Computed values

Al₂La [Fd3̄m], interstitial carbon atom next to a lanthanum vacancy; GGA-PBEsol (remark: not checked against measurements; a host atom left its site as it relaxed); ΔEf relative to the most stable C site (Al-rich limit set by E_f = 0 for a native defect) 0.01 eV; ΔEf relative to the most stable C site (La-rich limit set by E_f = 0 for a native defect) 2.40 eV; E_f − E_f,min for C sites at mid-range chemical potentials 1.20 eV